Calculated properties

formula  symmetry  method  volume per atom [Å³/atom]
MgHgZnTe3  P2  hybrid DFT (HSE06)  29.1
GeSn9  R3m  GFN1-xTB (tight binding)  33.1